First-principles data

formula & symmetry & system & theory & remark & result \\
\hline
adlayer of dmap on Ni/Si-terminated NiSi(010) (axes b < a < c) & - & 1.73 nm² cell, dmap: 1-dimethylamino-2-propoxide & rev-vdW-DF2 & - & WF at 2.3 per nm² 2.88 eV; average net Bader charge on each adsorbate at 2.3 nm^-2 -0.88 e; WF at 2.9 per nm² 2.84 eV; average net Bader charge on each adsorbate at 2.9 nm^-2 -0.86 e; WF at 3.5 per nm² 3.22 eV; average net Bader charge on each adsorbate at 3.5 nm^-2 -0.84 e \\
diamond (carbon) & - & defect pair of substitutional Mg and substitutional O, charge +1, spin 3/2, about Cs symmetry, nucleus: C with 3 C at 1.47 to 1.51 Å and 1 Mg at 1.87 Å, 3.27 Å from the atom with the most spin, mean of 2 alike & r2SCAN on HSE06 geometries & the ground state is unsure & Voronoi spin population of the atom 0.434 electrons \\
Si(110) covered with hydrogen except at the reacting site & - & band of the Si-Cl stretch of Cl bonded to Si (one mode per cell) at the reacting site before the step Cl* + H* → HCl(g) (at two bonded surface atoms (Si-Cl and Ge-H)), 1.3 nm² cell & rev-vdW-DF2 & - & harmonic frequency ω 487 cm⁻¹ \\
gaseous ZnCl(dmae) & - & name: chloro(2-dimethylaminoethoxo)zinc & G0W0@ωB97X-D3(BJ)//ωB97X-D3(BJ) & not checked against measurements & binding energy of occupied level 20 counted down from the HOMO, degenerate levels counted once 21.6 eV; binding energy of occupied level 21 counted down from the HOMO, degenerate levels counted once 23.7 eV; binding energy of occupied level 22 counted down from the HOMO, degenerate levels counted once 24.0 eV; binding energy of occupied level 23 counted down from the HOMO, degenerate levels counted once 24.2 eV; binding energy of occupied level 24 counted down from the HOMO, degenerate levels counted once 29.3 eV; binding energy of occupied level 25 counted down from the HOMO, degenerate levels counted once 30.0 eV \\
pristine MgO(100) & - & C atom (bonded to 3 H and N; one of 8 alike) of intact adsorbed Zr(NMe2)4, coverage 0.71 per nm² & r2SCAN+rVV10 & - & shortest C-H bond distance 1.09 angstrom; longest C-H bond distance 1.10 angstrom; length of the C–N bond 1.46 angstrom; height h above the top non-H atom of the adsorbate-free slab 3.2 angstrom \\
CH3F* → CH3* + F* on the Al-terminated Ni2Al3(10-11) surface & - & - & r2SCAN+rVV10//rev-vdW-DF2 & the same calculation in rev-vdW-DF2 missed its lab check; a structure isn't fully relaxed & activation energy from the adsorbed reactant 0.33 eV; transition-state energy referenced to the vapor-phase reactant -0.11 eV \\
a 2-atom Fe cluster on β-Si3N4(10-10) with 4.5 NH2 and 4.5 NH per nm² & - & lowest heaped or upright form & r2SCAN+rVV10 & may include a change of the surface itself; an atom lies within the surface & minimum Fe–Fe distance within the cluster 2.07 angstrom; shortest interatomic distance to N in the surface 2.12 angstrom; cluster charge by Bader (QTAIM) partitioning 0.02 e; net spin magnetization of the cluster by Hirshfeld partitioning 6.1 μB; E_adh, frozen free-cluster reference (positive = bound) 1.75 eV \\
amorphous In-Ga-Zn oxide (In:Ga:Zn = 1:4:1) & - & Ga atom (bonded to 4 O; 2.54 Å from the defect) at interstitial H (charge -1; as a hydroxyl; nearest metals Ga at 2.5 Å, Zn at 2.5 Å, Ga at 2.5 Å, Ga at 2.5 Å and Ga at 2.7 Å) & LAK on r2SCAN geometries & such values missed their lab check; a learned potential made the glass; metals trap two of the electrons, and in HSE06 such forms are almost never as stable as charge +1; includes a lasting rearrangement of the glass & ⁷¹Ga QCC (C_Q) 14.0 MHz \\
wz-GaN:Zn,Si with 8.33% Zn and 8.33% Si as percentages of all cation sites & - & (0001) film at 0% biaxial strain, one quasi-random Ga40Zn4Si4N48 cell, uniform polarization reversal through the layered hexagonal structure & LDA & the same calculation in r2SCAN+rVV10 missed its lab check; real films switch at far lower fields & intrinsic coercive field from the maximum slope of the switching path, forward 45.1 MV/cm; intrinsic Ec from the steepest slope of the path (backward) 44.2 MV/cm \\
rhombohedral BaTiO3 & R3m & Zn on Ba's site & r2SCAN & - & zinc Bader net charge at a total defect charge of +4 1.43 e; zinc Bader net charge at a total defect charge of +2 1.37 e; zinc Bader net charge at a total defect charge of 0 1.33 e \\
amorphous In-Ga-Zn oxide (In:Ga:Zn = 2:3:1) & - & O atom (neighbours Ga at 1.82 Å (which has 4 O), Ga at 1.84 Å (4 O), In at 2.25 Å (6 O)), defect-free, quenched sample 3 & LAK ΔSCF on r2SCAN geometries & not checked against measurements; a learned potential made the glass & O 1s core-level binding energy shift relative to the O average in the defect-free film 0.04 eV \\
(100) germanium with a 2×1 dimer reconstruction and every dimer atom singly Br-terminated & - & etch step (*Ge)2(*GeBr)GeBr + Br2(g) → (*Ge)(*GeBr)GeBr2 + *GeBr (Br2 breaking the Ge-Ge back bond), 1.28 nm² cell & r2SCAN+rVV10 & - & ZPE correction to the reactant adsorption energy 0 eV; zero-point energy difference, product minus isolated reactants 0.02 eV \\
baddeleyite-type hafnium oxide & - & defect pair of an Al-for-Hf substitution and a W-for-Hf substitution, charge 0, spin 1/2, about C1 symmetry, nucleus: W with 7 O at 1.93 to 2.20 Å, part of the defect and with the most spin & DD-PBE0 on HSE06 geometries & transition-metal guests' couplings missed their lab check; much of the isotropic part may be the PAW potential's error; the PAW potential made test molecules' isotropic parts too large; the orbital term is left out, and may be large; the isotropic part lacks core polarization & isotropic component of the ¹⁸³W hyperfine interaction -197 MHz \\
O-site Cl dopant in a-InGaZnO4 (3 K/ps quench) & - & mean over sites & HSE06 & a learned potential made the glass; not checked against measurements; a lower hop is often missed; one hop doesn't show how mobile it is; the sites that gave a value needn't be typical & lowest energy barrier for one Cl jump between sites at charge state +1 2.18 eV \\
aqueous conversion of [CeF3(OH)(H2O)2]⁻ (roughly octahedral, doublet) to [CeF3(OH)]⁻ (tetrahedral, doublet) & - & balanced by liquid water & LC-ωPBE-D3(BJ)/SMD//B3LYP-D4 with no outer waters & not checked against measurements & standard ΔG at 25 °C -14.6 kJ/mol \\
outward migration of nitrogen at W(110) & - & the most weakly bound atom of an adsorbed layer of 10.5 N atoms/nm² (6 per cell), with the others left on the surface, from its most stable site up to 2.15 Å deep to that on the surface & r2SCAN+rVV10 + harmonic transition-state theory on rescaled rev-vdW-DF2 geometries and vibrations & not checked against measurements; the saddle leads to a state with another adatom moved & log10 of the rate coefficient in 1/s at 200 °C -0.7; log10 of the rate coefficient in 1/s at 300 °C 1.7; log10 of the rate coefficient in 1/s at 400 °C 3.4 \\